Simulation summary

- gaseous Zr(GeH3)(NMe2)3⁺, doublet, cation of: tris(dimethylamido)(germyl)zirconium: ωB97X-D3(BJ) Zr–Ge distance 2.758 Å, center–ligand internuclear distance R(Zr–N) 2.005 Å, smallest Ge–Zr–N valence angle 79 °, widest Ge–Zr–N angle 80 °, ∠N–Zr–N 117 °